formula & symmetry & method & theoretical band gap [eV] & observed \\
\hline
Sc$_{2}$BiSe & R3m & LDA (VWN) & 0.00 & - \\
NiCu4 & P42/m & r2SCAN & 0.00 & Cu0.8Ni0.2 (alloy): band gap 0 eV (metallic, no gap) \\